Computed values

HfNb3Ta4Ge4 in Amm2, orthorhombic / MACE-MPA-0 (machine-learned potential) (remark: doubtful: the cell and its end members may not have kept one structure) / energy relative to the composition-weighted average of HfTaGe and NbTaGe in their I4/mmm forms: -5.295 meV/atom